Simulation summary

| compound | symmetry | method | crystallographic density D_x [g cm⁻³] | E_compound − E_competing phases [meV atom⁻¹] | E_coh per atom [eV/atom] | DOS at the Fermi level [per eV per atom] |
|---|---|---|---|---|---|---|
| trigonal Ni2Sc3Te2 | P-3m1 | r2SCAN | 5.71 | 65 | 4.61 | 0.69 |